Simulation summary

DFT-r2SCAN gives Mo<sub>4</sub>C<sub>2</sub>H in Fd-3m a volume of 11.0 Å³ per atom.
r²SCAN+rVV10 gives Ru3 V4 W1 in Im-3m a largest atomic magnetic moment of 0.42 μB, a magnetisation μ<sub>0M</sub> of 0.14 T, an unsigned degree of spin polarisation at E<sub>F</sub> of 60 % and an E(lowest non-FM order) − E(FM) of 3 meV per magnetic atom.
the learned potential PET-MAD, at its own relaxed structure and not DFT's predicts that Ca1 Hf1 O3 in Imma has a MLIP-relaxed volume of 12.84 Å³ per atom, a formation energy after relaxation with a machine-learned potential only of -3.637 eV atom⁻¹ and a MLIP E<sub>hull</sub> (MLIP-relaxed structure) of 23 meV atom⁻¹.
r²SCAN+D3 predicts that 1T-Nb<sub>2</sub>CS<sub>2</sub> has a magnetic moment per atom of 0.00 μ_B/atom.
r²SCAN, of the electrons alone, at long wavelengths gives Bi3 La1 S6 in P2<sub>1</sub>/c a birefringence δ of 0.359 and a refractive index of 3.257.
DFT-r2SCAN gives F7 Hf1 Y1 in P2<sub>1</sub> a volume of 15.3 Å³ per atom.
r²SCAN+rVV10 predicts that K1 P2 Pt1 Rb1 in Cmcm has a ρ<sub>calc</sub> of 4.78 g/cm^3, an energy above the convex hull of competing phases of 3 meV atom⁻¹ and a crystal binding energy relative to isolated atoms of 3.64 eV atom⁻¹.
DFT-HSE06 predicts that Se3 Y2 in Cmcm has a theoretical bandgap of 1.17 eV.